DFT results

tetragonal Ca2BiH2 (I4/mmm) was studied in HSE06, where its theoretical density equals 4.91 g/cm3 and its E_hull (compound itself excluded from the hull) equals -46 meV atom⁻¹.

CdGaSbSe (R3m) was studied in r²SCAN+rVV10, where its theoretical density equals 5.59 g/cm3 and its cohesive energy of the solid equals 2.92 eV atom⁻¹.

Ca2Rh3In (R-3m) was studied in r2SCAN, where its theoretical density equals 7.29 g/cm3, its E_hull (compound itself excluded from the hull) equals 9 meV atom⁻¹, its cohesive energy of the solid equals 4.34 eV atom⁻¹ and its density of states at the Fermi level equals 0.52 per eV per atom.

Within r2SCAN, monoclinic GaRuO4 (P2_1/c) is found to have a theoretical density of 6.29 g/cm3, an E_hull (compound itself excluded from the hull) of 5 meV atom⁻¹ and a cohesive energy of the solid of 4.88 eV atom⁻¹.

Within r²SCAN+rVV10, hexagonal KTbO2 (P6_3/mmc) is found to have a theoretical density of 5.96 g/cm3 and an E_hull (compound itself excluded from the hull) of -156 meV atom⁻¹. In the lab, KTbO2 (α-NaFeO2 type, R-3m) shows a density of 5.84 g/cm³ (X-ray density).

Within r2SCAN, rhombohedral Sc7NCl12 (R-3) is found to have a theoretical density of 2.94 g/cm3, an E_hull (compound itself excluded from the hull) of 0 meV atom⁻¹, a cohesive energy of the solid of 4.66 eV atom⁻¹ and a density of states at the Fermi level of 0.16 per eV per atom.

monoclinic CdGeO3 (C2/c) was studied in r2SCAN, where its theoretical density equals 5.94 g/cm3, its E_hull (compound itself excluded from the hull) equals 5 meV atom⁻¹ and its cohesive energy of the solid equals 4.33 eV atom⁻¹. When it is measured, the density is 5.7 g/cm³ (diopside type, direct density measurement).

Within r2SCAN, CsCl-type AgF is found to have a theoretical density of 7.97 g/cm3, an E_hull (compound itself excluded from the hull) of 15 meV atom⁻¹ and a density of states at the Fermi level of 0.03 per eV per atom. Measurements on AgF (Fm-3m) find a density of 7.076 g/cm³ (293 K).

Sr6MgSn(BO3)6 (R-3) was studied in r2SCAN, where its theoretical density equals 4.39 g/cm3, its E_hull (compound itself excluded from the hull) equals 13 meV atom⁻¹ and its cohesive energy of the solid equals 6.17 eV atom⁻¹.

orthorhombic HgCd2S3 (Cmc2_1) was studied in r2SCAN, where its theoretical density equals 5.64 g/cm3, its E_hull (compound itself excluded from the hull) equals 13 meV atom⁻¹ and its cohesive energy of the solid equals 2.52 eV atom⁻¹.

cubic Ti2MnBe (Fm-3m) was studied in r2SCAN, where its theoretical density equals 5.13 g/cm3, its E_hull (compound itself excluded from the hull) equals 22 meV atom⁻¹, its cohesive energy of the solid equals 4.23 eV atom⁻¹ and its density of states at the Fermi level equals 0.49 per eV per atom.

Within r2SCAN, NiAs-type BeTe (P6_3/mmc) is found to have a theoretical density of 5.84 g/cm3, an E_hull (compound itself excluded from the hull) of 561 meV atom⁻¹ and a density of states at the Fermi level of 0.11 per eV per atom. In experiments on BeTe (zincblende, F-43m), the density is 5.09 g/cm³ (calculated (X-ray) density).

Within r²SCAN+rVV10, monoclinic Cu2AlS3 (Cc) is found to have a theoretical density of 3.87 g/cm3, an E_hull (compound itself excluded from the hull) of 4 meV atom⁻¹, a cohesive energy of the solid of 4.28 eV atom⁻¹ and a density of states at the Fermi level of 0.55 per eV per atom.

rhombohedral Cd5Te4S (R3m) was studied in r2SCAN, where its theoretical density equals 5.54 g/cm3, its E_hull (compound itself excluded from the hull) equals 32 meV atom⁻¹ and its cohesive energy of the solid equals 2.32 eV atom⁻¹.

monoclinic TbSnO3Cl (C2/m) was studied in r²SCANh, where its theoretical density equals 6.18 g/cm3 and its E_hull (compound itself excluded from the hull) equals 35 meV atom⁻¹.

monoclinic Th2Cu7Al3 (P2/m) was studied in r2SCAN, where its theoretical density equals 8.52 g/cm3, its E_hull (compound itself excluded from the hull) equals -1 meV atom⁻¹, its cohesive energy of the solid equals 4.52 eV atom⁻¹ and its density of states at the Fermi level equals 0.47 per eV per atom.

Within r²SCAN+D4, tetragonal GeS2 (P4_2/nmc) is found to have a theoretical density of 3.39 g/cm3 and an E_hull (compound itself excluded from the hull) of 29 meV atom⁻¹. In experiments on GeS2 (orthorhombic, Fdd2), the density is 3.01 g/cm³.

Within r²SCAN+rVV10, hexagonal La10Si8O3 (P6/mmm) is found to have a theoretical density of 5.70 g/cm3, an E_hull (compound itself excluded from the hull) of 6 meV atom⁻¹, a cohesive energy of the solid of 5.77 eV atom⁻¹ and a density of states at the Fermi level of 0.50 per eV per atom.

tetragonal Ti3Ge2 (P4/mbm) was studied in PBEsol, where its theoretical density equals 6.14 g/cm3, its E_hull (compound itself excluded from the hull) equals 44 meV atom⁻¹ and its density of states at the Fermi level equals 0.85 per eV per atom.

Within r2SCAN, Cs2KTa(O2)4 (I-42m) is found to have a theoretical density of 4.77 g/cm3, an E_hull (compound itself excluded from the hull) of 152 meV atom⁻¹ and a cohesive energy of the solid of 4.29 eV atom⁻¹.

cubic CdO2 (Pa-3) was studied in r2SCAN, where its theoretical density equals 6.39 g/cm3, its E_hull (compound itself excluded from the hull) equals 176 meV atom⁻¹ and its cohesive energy of the solid equals 2.90 eV atom⁻¹.

Within r2SCAN, orthorhombic LuMnSi (Pnma) is found to have a theoretical density of 8.00 g/cm3, an E_hull (compound itself excluded from the hull) of -31 meV atom⁻¹, a cohesive energy of the solid of 4.73 eV atom⁻¹ and a density of states at the Fermi level of 0.69 per eV per atom.

triclinic MgAl2Ge2O8 (P-1) was studied in r²SCAN+rVV10, where its theoretical density equals 3.55 g/cm3, its E_hull (compound itself excluded from the hull) equals 92 meV atom⁻¹ and its cohesive energy of the solid equals 5.66 eV atom⁻¹.

rhombohedral MoSeS (R3m) was studied in r²SCAN+D4, where its theoretical density equals 5.85 g/cm3 and its E_hull (compound itself excluded from the hull) equals 4 meV atom⁻¹.